With HSE06 hybrid DFT, we obtain for the Co3Pd(100) surface (I4/mmm) (7.2 Å thick film) (remark: doubtful: it includes the strain energy of another functional's geometry) a surface energy γ of 1.45 J/m^2.
Calculations on the (100) surface of NbWGe2Si2 (C2/m) (16.3 Å film) with optB88-vdW (remark: doubtful: it includes the strain energy of another functional's geometry) yield a surface energy γ of 1.60 J/m^2.